Relaxed structures from a DFT study of the etch step (*Si)2(*SiH)SiI + HI(g) → (*Si)(*SiH)SiI2 + *SiH (HI breaking the Si-Si back bond) on Si(100)-(2×1), with one H on each dimer atom

They can include metastable forms, forms that only their symmetry keeps from distorting, and reference structures, such as a clean host or a free molecule. Many lattices were held, and may come from another functional. Learned potentials proposed many of the starting structures, and made any amorphous part.

A slab (24 H, 2 I and 56 Si atoms), relaxed in r2SCAN+rVV10 with the first 32 atoms held:
82
Lattice="10.8715 0 0 0 10.8715 0 0 0 27.5" pbc="T T F"
H 0.806 0.806 6.005
H 6.239 0.804 6
H 1.912 1.912 6.005
H 7.35 1.914 6
H 3.524 3.524 6.005
H 8.957 3.522 6
H 4.63 4.63 6.005
H 10.068 4.632 6
H 0.804 6.239 6
H 6.242 6.242 6.005
H 7.348 7.348 6.005
H 1.914 7.35 6
H 3.522 8.957 6
H 8.959 8.959 6.005
H 4.632 10.068 6
H 10.066 10.066 6.005
Si 0 0 6.928
Si 5.436 0 6.928
Si 2.718 2.718 6.928
Si 8.154 2.718 6.928
Si 0 5.436 6.928
Si 5.436 5.436 6.928
Si 2.718 8.154 6.928
Si 8.154 8.154 6.928
Si 4.077 1.359 8.287
Si 9.513 1.359 8.287
Si 1.359 4.077 8.287
Si 6.795 4.077 8.287
Si 4.077 6.795 8.287
Si 9.513 6.795 8.287
Si 1.359 9.513 8.287
Si 6.795 9.513 8.287
Si 8.13 0.024 9.642
Si 5.462 2.692 9.641
Si 10.847 2.742 9.642
Si 8.175 5.414 9.64
Si 2.695 5.459 9.641
Si 0.022 8.132 9.641
Si 5.412 8.177 9.644
Si 2.741 10.848 9.64
Si 1.356 1.355 10.911
Si 4.08 4.076 10.91
Si 6.796 6.796 10.916
Si 9.511 9.514 10.914
Si 6.795 1.358 11.085
Si 9.507 4.076 11.08
Si 1.36 6.797 11.079
Si 4.076 9.516 11.082
Si -0.001 -0.001 12.229
Si 2.725 2.71 12.218
Si 5.441 5.429 12.229
Si 8.154 8.157 12.229
Si 8.153 2.717 12.486
Si 10.864 5.443 12.472
Si 2.713 8.162 12.481
Si 5.436 10.87 12.488
Si 9.591 1.282 13.72
Si 3.998 1.436 13.726
Si 1.419 3.988 13.69
Si 6.721 4.154 13.733
Si 4.166 6.736 13.707
Si 9.436 6.876 13.719
Si 6.871 9.432 13.727
Si 1.278 9.593 13.726
Si 2.208 0.51 14.946
Si 0.506 2.213 14.94
Si 4.928 3.223 14.948
Si 3.221 4.926 14.866
Si 7.658 5.942 14.946
Si 10.363 8.662 14.946
Si 8.661 10.366 14.941
Si 5.95 7.64 14.954
H 2.584 0.131 16.339
H 0.128 2.612 16.326
H 8.061 5.568 16.33
H 5.557 8.016 16.342
H 10.735 8.288 16.34
H 8.28 10.75 16.332
H 5.257 2.874 16.36
I 2.426 5.632 17.127
H 4.808 5.348 18.289
I 6.206 5.097 19.092

A slab (24 H, 2 I and 56 Si atoms), relaxed in r2SCAN+rVV10 with the first 32 atoms held:
82
Lattice="10.8715 0 0 0 10.8715 0 0 0 27.5" pbc="T T F"
H 0.806 0.806 6.005
H 6.239 0.804 6
H 1.912 1.912 6.005
H 7.35 1.914 6
H 3.524 3.524 6.005
H 8.957 3.522 6
H 4.63 4.63 6.005
H 10.068 4.632 6
H 0.804 6.239 6
H 6.242 6.242 6.005
H 7.348 7.348 6.005
H 1.914 7.35 6
H 3.522 8.957 6
H 8.959 8.959 6.005
H 4.632 10.068 6
H 10.066 10.066 6.005
Si 0 0 6.928
Si 5.436 0 6.928
Si 2.718 2.718 6.928
Si 8.154 2.718 6.928
Si 0 5.436 6.928
Si 5.436 5.436 6.928
Si 2.718 8.154 6.928
Si 8.154 8.154 6.928
Si 4.077 1.359 8.287
Si 9.513 1.359 8.287
Si 1.359 4.077 8.287
Si 6.795 4.077 8.287
Si 4.077 6.795 8.287
Si 9.513 6.795 8.287
Si 1.359 9.513 8.287
Si 6.795 9.513 8.287
Si 8.13 0.028 9.64
Si 5.457 2.704 9.641
Si 2.698 5.457 9.642
Si 0.032 8.12 9.635
Si 5.418 8.162 9.64
Si 2.73 10.863 9.632
Si 10.838 2.748 9.651
Si 8.178 5.408 9.654
Si 1.355 1.37 10.917
Si 4.067 4.073 10.923
Si 6.79 6.782 10.936
Si 9.517 9.502 10.888
Si 4.082 9.523 11.04
Si 6.799 1.38 11.076
Si 9.513 4.086 11.116
Si 1.353 6.772 11.083
Si 2.721 2.717 12.244
Si 8.188 8.134 12.211
Si 10.857 10.869 12.203
Si 5.425 5.404 12.273
Si 2.684 8.2 12.434
Si 5.446 10.862 12.431
Si 8.123 2.745 12.519
Si 0.029 5.42 12.531
Si 4.281 6.935 13.627
Si 6.92 9.468 13.645
Si 9.59 1.288 13.691
Si 3.992 1.368 13.678
Si 9.435 6.852 13.737
Si 1.247 9.583 13.706
Si 1.492 3.992 13.783
Si 6.658 4.153 13.83
H 3.415 6.082 14.66
Si 2.209 0.464 14.914
Si 0.516 2.166 14.916
Si 10.34 8.663 14.94
Si 8.667 10.387 14.912
Si 4.91 3.038 15.026
Si 7.642 5.973 14.997
Si 6.022 7.755 14.964
Si 3.105 4.639 15.486
H 2.602 0.084 16.302
H 0.102 2.457 16.313
H 5.398 2.479 16.314
H 5.594 8.315 16.269
H 10.723 8.34 16.342
H 8.244 10.758 16.294
H 8.082 5.645 16.378
I 1.166 5.339 16.998
I 4.822 5.51 17.395

A slab (24 H, 2 I and 56 Si atoms), relaxed in r2SCAN+rVV10 with the first 32 atoms held:
82
Lattice="10.8715 0 0 0 10.8715 0 0 0 27.5" pbc="T T F"
H 0.806 0.806 6.005
H 6.239 0.804 6
H 1.912 1.912 6.005
H 7.35 1.914 6
H 3.524 3.524 6.005
H 8.957 3.522 6
H 4.63 4.63 6.005
H 10.068 4.632 6
H 0.804 6.239 6
H 6.242 6.242 6.005
H 7.348 7.348 6.005
H 1.914 7.35 6
H 3.522 8.957 6
H 8.959 8.959 6.005
H 4.632 10.068 6
H 10.066 10.066 6.005
Si 0 0 6.928
Si 5.436 0 6.928
Si 2.718 2.718 6.928
Si 8.154 2.718 6.928
Si 0 5.436 6.928
Si 5.436 5.436 6.928
Si 2.718 8.154 6.928
Si 8.154 8.154 6.928
Si 4.077 1.359 8.287
Si 9.513 1.359 8.287
Si 1.359 4.077 8.287
Si 6.795 4.077 8.287
Si 4.077 6.795 8.287
Si 9.513 6.795 8.287
Si 1.359 9.513 8.287
Si 6.795 9.513 8.287
Si 8.131 0.023 9.642
Si 5.461 2.693 9.641
Si 10.848 2.742 9.642
Si 8.176 5.413 9.64
Si 2.694 5.46 9.641
Si 0.022 8.131 9.641
Si 5.412 8.177 9.643
Si 2.742 10.848 9.64
Si 1.357 1.356 10.912
Si 4.078 4.076 10.909
Si 6.797 6.796 10.914
Si 9.512 9.512 10.915
Si 6.795 1.358 11.083
Si 9.509 4.076 11.08
Si 1.358 6.796 11.08
Si 4.077 9.514 11.081
Si 2.724 2.713 12.221
Si 5.439 5.43 12.224
Si 8.155 8.153 12.232
Si 0 10.87 12.23
Si 8.155 2.715 12.483
Si 10.864 5.442 12.477
Si 2.711 8.161 12.48
Si 5.437 10.868 12.484
Si 9.591 1.279 13.721
Si 3.998 1.431 13.721
Si 1.419 3.99 13.699
Si 6.721 4.153 13.722
Si 4.163 6.734 13.703
Si 9.435 6.873 13.728
Si 6.873 9.433 13.724
Si 1.279 9.592 13.728
Si 2.209 0.509 14.945
Si 0.506 2.21 14.941
Si 4.933 3.218 14.937
Si 3.228 4.923 14.872
Si 7.647 5.939 14.944
Si 5.946 7.643 14.944
Si 10.365 8.661 14.95
Si 8.661 10.364 14.944
H 2.589 0.135 16.337
H 0.128 2.603 16.329
H 5.274 2.875 16.347
H 8.021 5.559 16.337
H 5.558 8.016 16.334
H 10.742 8.287 16.343
H 8.28 10.746 16.335
I 2.518 5.583 17.169
H 3.483 8.07 18.07
I 3.914 9.353 18.968

A slab (24 H, 2 I and 56 Si atoms), relaxed in r2SCAN+rVV10 with the first 32 atoms held:
82
Lattice="10.8715 0 0 0 10.8715 0 0 0 27.5" pbc="T T F"
H 0.806 0.806 6.005
H 6.239 0.804 6
H 1.912 1.912 6.005
H 7.35 1.914 6
H 3.524 3.524 6.005
H 8.957 3.522 6
H 4.63 4.63 6.005
H 10.068 4.632 6
H 0.804 6.239 6
H 6.242 6.242 6.005
H 7.348 7.348 6.005
H 1.914 7.35 6
H 3.522 8.957 6
H 8.959 8.959 6.005
H 4.632 10.068 6
H 10.066 10.066 6.005
Si 0 0 6.928
Si 5.436 0 6.928
Si 2.718 2.718 6.928
Si 8.154 2.718 6.928
Si 0 5.436 6.928
Si 5.436 5.436 6.928
Si 2.718 8.154 6.928
Si 8.154 8.154 6.928
Si 4.077 1.359 8.287
Si 9.513 1.359 8.287
Si 1.359 4.077 8.287
Si 6.795 4.077 8.287
Si 4.077 6.795 8.287
Si 9.513 6.795 8.287
Si 1.359 9.513 8.287
Si 6.795 9.513 8.287
Si 8.131 0.023 9.642
Si 5.461 2.693 9.64
Si 10.849 2.741 9.643
Si 8.177 5.412 9.64
Si 2.694 5.46 9.641
Si 0.022 8.131 9.641
Si 5.412 8.177 9.642
Si 2.742 10.848 9.64
Si 1.358 1.355 10.913
Si 4.078 4.076 10.909
Si 6.798 6.796 10.913
Si 9.512 9.512 10.915
Si 6.796 1.359 11.083
Si 9.509 4.076 11.08
Si 1.357 6.796 11.08
Si 4.077 9.514 11.08
Si 2.724 2.713 12.221
Si 5.44 5.43 12.223
Si 8.155 8.153 12.231
Si 0 10.869 12.23
Si 8.155 2.717 12.485
Si 10.863 5.442 12.478
Si 2.711 8.161 12.478
Si 5.439 10.869 12.482
Si 9.592 1.279 13.722
Si 4.001 1.432 13.721
Si 1.419 3.99 13.699
Si 6.721 4.156 13.723
Si 4.163 6.734 13.701
Si 9.433 6.873 13.729
Si 6.874 9.435 13.723
Si 1.278 9.589 13.728
Si 2.213 0.506 14.942
Si 0.511 2.206 14.941
Si 4.934 3.221 14.938
Si 3.227 4.924 14.872
Si 7.643 5.944 14.947
Si 5.942 7.647 14.944
Si 8.662 10.365 14.945
Si 10.363 8.659 14.951
H 2.593 0.131 16.335
H 0.136 2.593 16.331
H 5.277 2.878 16.347
H 8.017 5.565 16.339
H 5.547 8.025 16.331
H 10.738 8.28 16.344
H 8.282 10.75 16.335
I 2.541 5.617 17.166
H 0.049 4.608 18.086
I 9.614 4.168 18.946

A slab (24 H, 2 I and 56 Si atoms), relaxed in r2SCAN+rVV10 with the first 32 atoms held:
82
Lattice="10.8715 0 0 0 10.8715 0 0 0 27.5" pbc="T T F"
H 0.806 0.806 6.005
H 6.239 0.804 6
H 1.912 1.912 6.005
H 7.35 1.914 6
H 3.524 3.524 6.005
H 8.957 3.522 6
H 4.63 4.63 6.005
H 10.068 4.632 6
H 0.804 6.239 6
H 6.242 6.242 6.005
H 7.348 7.348 6.005
H 1.914 7.35 6
H 3.522 8.957 6
H 8.959 8.959 6.005
H 4.632 10.068 6
H 10.066 10.066 6.005
Si 0 0 6.928
Si 5.436 0 6.928
Si 2.718 2.718 6.928
Si 8.154 2.718 6.928
Si 0 5.436 6.928
Si 5.436 5.436 6.928
Si 2.718 8.154 6.928
Si 8.154 8.154 6.928
Si 4.077 1.359 8.287
Si 9.513 1.359 8.287
Si 1.359 4.077 8.287
Si 6.795 4.077 8.287
Si 4.077 6.795 8.287
Si 9.513 6.795 8.287
Si 1.359 9.513 8.287
Si 6.795 9.513 8.287
Si 8.129 0.031 9.639
Si 5.458 2.711 9.644
Si 10.842 2.74 9.636
Si 8.147 5.425 9.639
Si 2.703 5.462 9.643
Si 0.041 8.128 9.638
Si 2.752 10.82 9.638
Si 5.41 8.17 9.656
Si 1.354 1.326 10.874
Si 4.087 4.098 10.931
Si 9.524 9.514 10.887
Si 9.475 4.079 11.049
Si 6.768 6.784 10.954
Si 6.791 1.377 11.077
Si 1.382 6.798 11.09
Si 4.074 9.487 11.117
Si 2.716 2.686 12.156
Si 8.169 8.168 12.195
Si 0.011 10.858 12.214
Si 5.418 5.429 12.328
Si 10.825 5.453 12.409
Si 5.43 0.026 12.47
Si 8.147 2.734 12.492
Si 2.731 8.118 12.57
Si 1.344 3.942 13.543
Si 9.619 1.303 13.687
Si 3.975 1.465 13.702
Si 9.453 6.899 13.688
Si 6.931 9.507 13.657
Si 1.283 9.597 13.737
Si 6.739 4.161 13.8
Si 4.246 6.762 13.892
H 2.421 4.801 14.143
Si 2.21 0.524 14.938
Si 0.519 2.229 14.922
Si 6.08 7.773 14.947
Si 10.355 8.684 14.937
Si 8.687 10.411 14.912
Si 4.988 3.13 15.033
Si 7.713 5.991 14.959
Si 3.814 5.159 15.66
H 2.601 0.164 16.331
H 5.462 2.514 16.303
H 0.098 2.625 16.292
H 8.205 5.646 16.319
H 5.736 8.26 16.308
H 10.692 8.32 16.341
H 8.274 10.787 16.295
I 1.613 5.542 16.802
I 5.248 5.526 17.716

A slab (24 H, 2 I and 56 Si atoms), relaxed in r2SCAN+rVV10 with the first 32 atoms held:
82
Lattice="10.8715 0 0 0 10.8715 0 0 0 27.5" pbc="T T F"
H 0.806 0.806 6.006
H 6.239 0.804 6
H 1.912 1.912 6.006
H 7.35 1.914 6
H 3.524 3.524 6.006
H 8.957 3.522 6
H 4.63 4.63 6.006
H 10.068 4.632 6
H 0.804 6.239 6
H 6.242 6.242 6.006
H 7.348 7.348 6.006
H 1.914 7.35 6
H 3.522 8.957 6
H 8.959 8.959 6.006
H 4.632 10.068 6
H 10.066 10.066 6.006
Si 0 0 6.928
Si 5.436 0 6.928
Si 2.718 2.718 6.928
Si 8.154 2.718 6.928
Si 0 5.436 6.928
Si 5.436 5.436 6.928
Si 2.718 8.154 6.928
Si 8.154 8.154 6.928
Si 4.077 1.359 8.287
Si 9.513 1.359 8.287
Si 1.359 4.077 8.287
Si 6.795 4.077 8.287
Si 4.077 6.795 8.287
Si 9.513 6.795 8.287
Si 1.359 9.513 8.287
Si 6.795 9.513 8.287
Si 2.729 0.006 9.64
Si 8.122 0.025 9.64
Si 5.443 2.696 9.644
Si 8.206 5.401 9.639
Si 2.692 5.45 9.644
Si 0.026 8.112 9.639
Si 5.415 8.183 9.636
Si 10.856 2.743 9.657
Si 4.055 4.066 10.932
Si 6.827 6.798 10.876
Si 9.51 9.5 10.887
Si 1.37 1.385 10.956
Si 4.074 9.549 11.049
Si 6.778 1.363 11.078
Si 9.538 4.078 11.118
Si 1.356 6.77 11.091
Si 5.465 5.439 12.159
Si 8.165 8.143 12.215
Si 10.855 10.856 12.195
Si 2.725 2.735 12.33
Si 2.7 8.201 12.409
Si 5.421 0.006 12.49
Si 8.126 2.725 12.473
Si 0.035 5.421 12.571
Si 4.209 6.81 13.547
Si 9.517 1.223 13.657
Si 6.686 4.179 13.704
Si 9.427 6.869 13.738
Si 6.849 9.406 13.689
Si 1.253 9.572 13.686
Si 3.993 1.412 13.801
Si 1.392 3.907 13.895
H 3.349 5.736 14.149
Si 0.381 2.072 14.948
Si 7.628 5.944 14.939
Si 5.923 7.636 14.925
Si 10.341 8.67 14.936
Si 8.615 10.338 14.912
Si 2.163 0.438 14.958
Si 5.024 3.162 15.037
Si 2.995 4.336 15.666
H 10.765 2.413 16.31
H 5.642 2.687 16.305
H 7.985 5.553 16.334
H 5.528 8.058 16.295
H 10.706 8.334 16.34
H 2.507 10.813 16.317
H 8.24 10.751 16.296
I 2.617 6.532 16.817
I 2.626 2.893 17.716
